DFT results

hybrid DFT (HSE06) gives substitutional Nb on the Al site in zinc-blende aluminum arsenide [F-43m] a shortest Nb–As bond length, q = +2 of 2.48 Å, an off-center displacement of Nb (charge state +2) of 0.10 Å, a shortest Nb–As bond length, q = +1 of 2.52 Å, an off-center displacement of Nb (charge state +1) of 0.09 Å, a shortest Nb–As bond length, q = 0 of 2.54 Å and an off-center displacement of Nb (charge state 0) of 0.06 Å. DFT (r2SCAN) predicts that substitutional Nb on the Ga site in ZB gallium(III) arsenide has a shortest Nb–As bond length, q = +1 of 2.53 Å, an off-center displacement of Nb (charge state +1) of 0.11 Å, a shortest Nb–As bond length, q = 0 of 2.54 Å and an off-center displacement of Nb (charge state 0) of 0.08 Å.